First-principles data

reaction of the HfO2 model cluster Hf(OH)3-OHf(OH)3 with two molecules of HF in water that breaks the Hf–O bond, 1 M pre-complexed etchant, +3 explicit H2O, new metal-ligand bond forms first; ωB97M-V/SMD//B3LYP-D4 (remark: this method missed its lab check; the metal has fewer neighbors than in many solids, so may react far more easily than its film; the metal may hold too few waters; ωB97M-V's barriers on metals are below measured ones; forms with a further bridge, which can be much lower, were left out); in vacuo electronic energy contribution to the free energy of activation at 25 °C 81.1 kJ/mol; implicit solvation term in ΔG‡ (25 °C) -13.1 kJ/mol; zero-point vibrational energy (ZPVE) contribution to the Gibbs energy of activation at 25 °C -10.2 kJ/mol; thermal enthalpy term ΔH‡_therm of the Gibbs energy of activation at 25 °C -3.9 kJ/mol; entropic barrier −TΔS‡ at 25 °C 7.3 kJ/mol